DFT results

diamond cubic Si, substitutional cadmium atom, charge -1, spin 1/2, about Cs symmetry, nucleus: Si with 4 Si at 2.35 to 2.36 Å, 6.07 Å from the atom with the most spin, mean of 2 alike | PBEsol on HSE06 geometries (remark: sensitive to the k-mesh; the isotropic part lacks core polarization) | isotropic ²⁹Si hyperfine coupling a -8.50 MHz | axial ²⁹Si hyperfine coupling b (A∥ = a + 2b) -3.47 MHz